First-principles data

- monoclinic Ba<sub>2</sub>CuFe<sub>2</sub>F<sub>14</sub> in C2/c, No. 15: r2SCAN+U average QTAIM atomic volume of Ba 24.0 Å^3, average QTAIM atomic volume of Cu 7.2 Å^3, average QTAIM atomic volume of Fe 6.8 Å^3, average QTAIM atomic volume of F 14.1 Å^3